| Crystal | Symmetry | Theory | Result |
|---|---|---|---|
| AgO₈RuS₂ | C2/m | r2SCAN shifted to the HSE06 gap | principal refractive index at 589 nm (20° from a) 1.84; index of refraction at 589 nm for light polarized 19° from the c-axis 1.96; refractive index along the b axis at 589 nm 2.01 |
| Sc₂TeY | Cmcm | r2SCAN+rVV10 | average Bader volume of Y 21.6 Å3; average Bader volume of Sc 21.3 Å3; average Bader volume of Te 37.2 Å3 |